RPBE//rev-vdW-DF2 gives the reaction MoBr4* → MoBr3* + Br* on Si-terminated Mo3Si(110) precovered with 3.7 N(CH3)2 per nm² (slab area 1.35 × 10⁻¹⁴ cm² per cell) (remark: the layer rearranges into a higher form than its reference, and a lower one may exist; the search may have missed a lower arrangement of the layer; any barrier to entering the layer is left out) a transition-state energy referenced to the vapour-phase reactant of 1.14 eV.